Calculated properties

At the r2SCAN on HSE06 geometries level, Cd on Al's site in wurtzite AlN (P63mc) (charge +1, spin 1, about C1 symmetry, nucleus: N with 3 Al at 1.85 to 1.90 Å and 1 Cd at 2.11 Å, 3.47 Å from the atom with the most spin) shows a quadrupole coupling eQVzz/h of ¹⁴N of 2.73 MHz and a net spin on the atom (in its Voronoi cell) of 0.268 electrons.